We ran GGA-PBEsol on the (11-20) surface of MgZnTe2 (P3m1) (8.8 Å film) and found that its CBM depth below vacuum is 3.38 eV.
We ran GGA-PBE on the (010) surface of GeSiO4 (P21/c) (4.3 Å film) and found that its CBM depth below vacuum is 5.61 eV.
We ran GGA-PBEsol on the (100) face of hafnium tin oxide (HfSnO₄) (Cmmm) (6.8 Å thick layer) and found that its CBM depth below vacuum is 5.93 eV.
We ran GGA-PBEsol on a sheet of Sb₂S₂BrI and found that its CBM depth below vacuum is 3.90 eV.
When the (110) surface of zinc-blende GaSb (F-43m) (8.8 Å film) is calculated with r²SCAN+D4, the CBM depth below vacuum is 3.96 eV. Experiment gives it an electron affinity of 4.06 eV (single crystal, (110) face, photoelectric threshold minus gap).
We ran r²SCAN+rVV10 on the (010) face of tantalum vanadium oxide (TaVO₅) (P2₁/m) (7.5 Å thick layer) and found that its CBM depth below vacuum is 4.94 eV.
We ran PBE+D4 on the (110) surface of zinc-blende AlAs (F-43m) (12.2 Å film) and found that its CBM depth below vacuum is 4.29 eV. Experiment gives AlAs (F-43m) an electron affinity of 3.5 eV (300 K).
We ran LDA on a sheet of W₂Mo₂Se₆TeS (remark: doubtful) and found that its CBM depth below vacuum is 3.89 eV.
When the (100) face of lead tin sulfide (Pb₄SnS₅) (I4/mmm) (4.2 Å thick layer) is calculated with GGA-PBE, the CBM depth below vacuum is 3.12 eV.
We ran r²SCAN+rVV10 on a sheet of MoSSe (P3̄m1) (3-layer) (remark: doubtful) and found that its CBM depth below vacuum is 4.70 eV.
When the (111) face of cubic Ag₂O (10.9 Å thick layer) is calculated with HSE, the CBM depth below vacuum is 4.30 eV.
When the (0001) face of quartz (SiO₂) (P3₂21) (9.1 Å thick layer) is calculated with GGA-PBEsol, the CBM depth below vacuum is 4.75 eV. Measurements on SiO2 (amorphous) find an electron affinity of 0.9 eV (298 K).
When the (111) face of calcium silicide (Ca₂Si) (Fm3̄m) (16.6 Å thick layer) is calculated with r²SCAN+D3(BJ), the CBM depth below vacuum is 2.04 eV.
We ran GGA-PBE on the (101̄0) face of wurtzite CdS (3.6 Å thick layer) and found that its CBM depth below vacuum is 3.85 eV. In experiments on CdS (P63mc), the electron affinity is 4.5 eV.
When the (111) face of potassium sulfide (K₂S) (Fm3̄m) (4.2 Å thick layer) is calculated with GGA-PBE, the CBM depth below vacuum is 1.30 eV.
When the (010) face of Al₃PAsSb (Cm) (8.2 Å thick layer) is calculated with revPBE, the CBM depth below vacuum is 4.02 eV.